According to r2SCAN meta-GGA, the trigonal CsPdRh2Te6 (0001) surface (space group P-31m) (slab: large) has a r²SCAN adsorption energy of OH of 0.46 eV, a r²SCAN adsorption energy of OOH of 3.63 eV and an OH adsorption energy minus OOH adsorption energy with the r2SCAN meta-GGA functional of -3.17 eV.

According to r²SCAN+rVV10, Zn6InAl8Sb9Te6 (space group C2) has a formation energy per atom of -0.3 eV per atom.

According to r2SCAN meta-GGA, tetragonal ZnBeSi2N4 (space group I-4) has a net magnetic moment μ of 0.0 Bohr magnetons per atom.

At the r²SCAN+rVV10 level, K5TlBi4Se2S8 (space group R-3m) shows a net magnetic moment μ of 0.0 Bohr magnetons per atom.